Computed values

Cl at a vacancy of Al near Al on Li's site in Al3Li (space group Pm-3m, cubic) was studied in r²SCAN (remark: not checked against measurements; may not be converged with the cell's size), where its formation energy relative to that of off-center Cl on Li's site equals -0.96 eV.
Within GGA-PBEsol, ZrO2 + 3.12 at.% Zn (cation basis), orthorhombic Pbca, antipolar, with 1.56% of O sites empty to balance the dopant charge (epitaxially strained to the (001) plane of the polar phase at +2% biaxial strain, in its own lowest-energy orientation, single Zr31ZnO63 SQS) (remark: not checked against measurements) is found to have a short lattice constant of the pseudocubic cell of 4.941 Å, an intermediate pseudocubic lattice parameter of 5.150 Å and a maximum pseudocubic lattice parameter of 5.356 Å.
the reaction ScCp3(g) + 3/2 [AlI3]2(g) + 6 H2(g) → Al3Sc(s) + 3 CpH(g) + 9 HI(g) was studied in RPBE//rev-vdW-DF2 (remark: this method missed its lab check, putting depositions too far uphill), where its electronic energy of reaction equals 9.65 eV, its ΔrG at 200 °C, pi = 1 bar for every gas equals 6.66 eV, its ΔrG at 300 °C, pi = 1 bar for every gas equals 6.07 eV and its ΔrG at 400 °C, pi = 1 bar for every gas equals 5.51 eV.
A Ga atom (bonded to 4 O; 3.43 Å from the defect) at an O vacancy with one H 3.3 Å away (charge -1; as H on metal; the missing O was bonded to 2 Ga and 1 Zn; the metals nearest to the vacant site are In at 1.5 Å, Ga at 1.8 Å, Zn at 2.1 Å, In at 3.2 Å and Ga at 3.3 Å) in amorphous oxide with a metal composition of In:Ga:Zn = 1:2:1 was studied in r²SCAN (remark: not checked against measurements; a learned potential made the glass; metals trap two of the electrons, and in HSE06 such forms are almost never as stable as charge +1; without the cell's charged background, about 0.2 eV higher per unit of positive charge; with the core hole its sign may differ), where its Ga 1s XPS binding energy shift (initial-state approximation) referenced to the mean of all Ga sites in the defect-free film equals -0.25 eV and its Ga 1s BE shift (initial state only, same atom, defective minus pristine) equals -0.56 eV.